| compound | space group | functional | small-sphere absorption in water over the 400–700 nm range [μm²/μm³] | small-sphere absorption in water over the 700–1350 nm range [μm²/μm³] |
|---|---|---|---|---|
| CaNi5 intermetallic | P6/mmm, no. 191 | DFT-r2SCAN | 18 | 4.7 |